Simulation summary

amorphous Al2O3 with 7.2 OH per nm², reaction O-H* + Ru(tmm)(CO)3 → O-Ru(CO)3(tmm·H)* (Ru(tmm)(CO)3 = tricarbonyl(trimethylenemethane)ruthenium) at a full inhibitor layer of butylphosphonic acid (bound by BuPO3H2 + OH* → PC4H10O3* + H2O; 5.4 per nm²), less one molecule per cell,, 1.11 nm² cell, gas at 10 Pa
functional: transition-state theory on optB88-vdW//r2SCAN+rVV10
remark: not checked against measurements; from a constrained structure, not a true saddle; one patch of a glass that a learned potential made; the reference layer relaxed to a lower form; the slab has a lower form; with estimated vibrations
log10 of the rate constant of the reaction from the adsorbed state in s⁻¹ (250 °C): -61.1

methylated amorphous SiO2 (a model of SiOCH), with 2.8 Si-CH3 and 1.4 OH per nm², carrying the product of O-H* + Ru(dmbd)(CO)3 → O-Ru(CO)3(dmbd·H)*, reaction Ru(CO)3(dmbd·H)* + H2 → RuH(CO)3(dmbd·H)* + H* (with that H on an atom that held the fragment), 1.45 nm² cell, gas at 10 Pa
functional: transition-state theory on optB88-vdW//r2SCAN+rVV10
remark: not checked against measurements; one patch of a glass that a learned potential made; the slab may have a lower form; with estimated vibrations
log10 of the rate constant of the reaction from the adsorbed state in s⁻¹ (250 °C): -0.6

pristine W(110), reaction [C4H7O]* + Hf(NEtMe)4 → NEtMe* + [C4H7O]Hf(NEtMe)3* (Hf(NEtMe)4 = tetrakis(ethylmethylamido)hafnium) at a full inhibitor layer of butanal (bound by butanal → C4H7O* + ½ H2; 4.0 per nm²), less one molecule per cell,, 1.48 nm² cell, gas at 10 Pa
functional: transition-state theory on optB88-vdW//r2SCAN+rVV10
remark: not checked against measurements; from a constrained structure, not a true saddle; with estimated vibrations
log10 of the rate constant of the reaction from the adsorbed state in s⁻¹ (250 °C): -13.8

amorphous HfO2 with 6.7 OH per nm², reaction MoCl5 → MoCl4* + Cl* at a full inhibitor layer of butylphosphonic acid (bound by BuPO3H2 + OH* → PC4H10O3* + H2O; 3.3 per nm²), 1.19 nm² cell, gas at 10 Pa
functional: transition-state theory on HSE06-D3(BJ)//r2SCAN+rVV10
remark: not checked against measurements; an unconfirmed saddle; one patch of a glass that a learned potential made; with estimated vibrations
log10 of the rate constant of the reaction from the adsorbed state in s⁻¹ (400 °C): 3.4

amorphous Si$_{3}$N$_{4}$ film surface with NH$_{2}$ and NH site densities of 4.3 and 4.3 nm⁻², respectively, reaction Mo(CO)6 → MoC6O6(NH2)* (in which the surface's Si-N bond parts, with what it took from the surface in brackets) at a full inhibitor layer of hexafluoroacetylacetone (enol) (bound by Hhfac + NH2* → C5HO2F6* + NH3; 1.7 per nm²), 1.16 nm² cell, gas at 10 Pa
functional: transition-state theory on ωB97M-V//r2SCAN+rVV10
remark: not checked against measurements; its edge-sharing tetrahedra may be unusually reactive; one patch of a glass that a learned potential made; the slab has a lower form; with estimated vibrations
log10 of the rate constant of the reaction from the adsorbed state in s⁻¹ (250 °C): -6.2

amorphous WO3 with 4.1 OH per nm² (a model of tungsten's native oxide), reaction HfCp(NMe2)3 → Hf(C5H5)(NMe2)2* + NMe2* (HfCp(NMe2)3 = (cyclopentadienyl)tris(dimethylamido)hafnium), 1.46 nm² cell, gas at 10 Pa
functional: transition-state theory on optB88-vdW//r2SCAN+rVV10
remark: r2SCAN+rVV10 missed its lab check on sticking probabilities; one patch of a glass that a learned potential made; with estimated vibrations
log10 of the rate constant of the reaction from the adsorbed state in s⁻¹ (250 °C): 11.0

bare (100) face of TiN, reaction [C5H7O2]* + Ru(EtCp)2 → EtCp* + [C5H7O2]Ru(EtCp)* (Ru(EtCp)2 = bis(ethylcyclopentadienyl)ruthenium) at a full inhibitor layer of acetylacetone (enol) (bound by Hacac → C5H7O2* + ½ H2; 3.4 per nm²), less one molecule per cell,, 1.78 nm² cell, gas at 10 Pa
functional: transition-state theory on rev-vdW-DF2//r2SCAN+rVV10
remark: not checked against measurements; a structure isn't fully relaxed; from a constrained structure, not a true saddle; its electronic state is in doubt; with estimated vibrations
log10 of the rate constant of the reaction from the adsorbed state in s⁻¹ (250 °C): -32.3

bare Ru(0001), reaction [CH3O3S]* + Ru(EtCp)2 → EtCp* + [CH3O3S]Ru(EtCp)* (Ru(EtCp)2 = bis(ethylcyclopentadienyl)ruthenium) at a full inhibitor layer of methanesulfonic acid (bound by MeSO3H → CH3SO3* + ½ H2; 5.7 per nm²), less one molecule per cell,, 1.57 nm² cell, gas at 10 Pa
functional: transition-state theory on rev-vdW-DF2//r2SCAN+rVV10
remark: not checked against measurements; from a constrained structure, not a true saddle; with estimated vibrations
log10 of the rate constant of the reaction from the adsorbed state in s⁻¹ (250 °C): -56.4